Simulation summary

crystal	symmetry	case	theory	remark	isotropic hyperfine coupling constant a_iso for ¹¹⁵In [MHz]	b(¹¹⁵In) (A∥ = a + 2b) [MHz]
bixbyite In2O3	Ia-3, No. 206	F_i, charge 0, spin 1/2, about C1 symmetry, nucleus: In with 5 O at 2.11 to 2.21 Å and 1 F at 2.12 Å, 3.16 Å from the atom with the most spin	r2SCAN on HSE06 geometries	the isotropic part lacks core polarization	-10.1	-0.31
InGaZnO4	P2/m, No. 10	(V_Zn + V_O) complex, Ga and Zn ordered in rows, charge +1, spin 1/2, on the O site with 2 Ga and 2 Zn at a mean 1.99 Å, about C1 symmetry, nucleus: In with 6 O at 2.12 to 2.23 Å, 2.22 Å from the atom with the most spin	r2SCAN on HSE06 geometries	the isotropic part lacks core polarization	-213	1.89